Calculated properties

r2SCAN run on CaSbO₃ in R3 finished: ΔE_f = -2.2 eV per atom
r2SCAN run on ZrFe5P3 in Pnma finished: mean atomic volume = 12 Å^3/atom
r2SCAN+rVV10 run on CsKPdBr₄ in Pmmm finished: cesium electric field gradient (V_zz) = -3.25 ×10²¹ V/m², EFG asymmetry parameter η at the Cs site = 0.78, unsigned quadrupole coupling constant (QCC) of Cs = 0.270 MHz, highest Cs NQR frequency = 0.054 MHz, potassium electric field gradient (V_zz) = -0.64 ×10²¹ V/m², EFG asymmetry parameter η at the K site = 0.61
r2SCAN+rVV10 run on C12H24Br8Fe2N24Zn in P-3 finished: Zn 3d PDOS per atom integrated over occupied states = 10, band center ε_3d − E_VBM of occupied Zn states = -4.26 eV, Fe 3d PDOS per atom integrated over occupied states = 6.0, band center ε_3d − E_VBM of occupied Fe states = -3.54 eV, C 2p PDOS per atom integrated over occupied states = 2.9, band center ε_2p − E_VBM of occupied C states = -5.39 eV
r2SCAN run on Cs₂NaZrOF₅ in I4mm finished: cesium electric field gradient (V_zz) = -4.66 ×10²¹ V/m², EFG asymmetry parameter η at the Cs site = 0.95, unsigned quadrupole coupling constant (QCC) of Cs = 0.387 MHz, highest Cs NQR frequency = 0.075 MHz, sodium electric field gradient (V_zz) = -0.67 ×10²¹ V/m², EFG asymmetry parameter η at the Na site = 0.00
r2SCAN+rVV10 run on La₅Au₂O₂ in Fmmm finished: minimum La–O interatomic distance = 2.36 Å, minimum La–Au interatomic distance = 2.95 Å
r2SCAN run on Sc₆MgSn in P4/mmm finished: ε_2 at 3 eV excluding the intraband (Drude) term = 9.8, ε_2 at 5 eV excluding the intraband (Drude) term = 7.8
r2SCAN+rVV10 run on Zn(NO3)2·2H2O in P21/c finished: calculated band-gap energy = 3.9 eV
r2SCAN run on FeCoZnGe in I-4m2 finished: R(450 nm) = 46 %, R(550 nm) = 50 %, R(633 nm) = 54 %, R(650 nm) = 55 %
r2SCAN+rVV10 run on Cs₃Li₂YBr₉ in P-3m1 finished: calculated band-gap energy = 0.0 eV
r2SCAN run on V5GeB2 in I4/mcm (remark: metallic, and in good metals electrons carry most of the heat) finished: ratio of bulk modulus to shear modulus = 1.33, speed of sound (longitudinal) = 8.48 km s⁻¹, transverse acoustic velocity = 5.20 km s⁻¹, mean acoustic wave velocity = 5.74 km s⁻¹, Debye temperature θ_D = 761 K, theoretical minimum κ_L = 2.1 W m-1 K-1
r2SCAN run on NaYb₂OsO₆ in Pmn2₁ finished: hole effective density of states (Nv) at 300 K = 2.3e+20 cm^-3, E(VB) − E(VB−1) in the spin channel of the valence-band maximum = 0.00 eV, energy distance to the opposite-spin VBM = 0.92 eV
r2SCAN run on NaUVO₆ in P2₁/c finished: ratio of bulk modulus to shear modulus = 1.68, speed of sound (longitudinal) = 3.51 km s⁻¹, transverse acoustic velocity = 2.02 km s⁻¹, mean acoustic wave velocity = 2.25 km s⁻¹, Debye temperature θ_D = 275 K, theoretical minimum κ_L = 0.71 W m-1 K-1
r2SCAN+rVV10 run on Ag2MgSnTe4 in I-42m finished: average Bader charge of Ag = 0.13 e, average Bader charge of Mg = 1.59 e, average Bader charge of Sn = 0.83 e, average Bader charge of Te = -0.67 e
r2SCAN+rVV10 run on alpha-PbSnF₄ in P4/nmm finished: ratio of bulk modulus to shear modulus = 2.80, speed of sound (longitudinal) = 2.80 km s⁻¹, transverse acoustic velocity = 1.38 km s⁻¹, mean acoustic wave velocity = 1.54 km s⁻¹, Debye temperature θ_D = 184 K, theoretical minimum κ_L = 0.49 W m-1 K-1
r2SCAN run on Mn₂Ni₅Zn₂ in C2/m finished: manganese electric field gradient (V_zz) = 1.08 ×10²¹ V/m², EFG asymmetry parameter η at the Mn site = 0.68, unsigned quadrupole coupling constant (QCC) of Mn = 8.65 MHz, highest Mn NQR frequency = 2.41 MHz, zinc electric field gradient (V_zz) = -2.51 ×10²¹ V/m², EFG asymmetry parameter η at the Zn site = 0.23